DFT results

DFT-LDA run on 5 ML film of MoS₂ with layer sequence (AbA)(BcB)(CaC)(AbA)(BcB), site order: bottom to top, uppercase = anion (remark: not checked against measurements) finished: E_v vs. top-surface vacuum level = -5.536 eV, conduction band edge E_c relative to the vacuum level on the upper side = -4.804 eV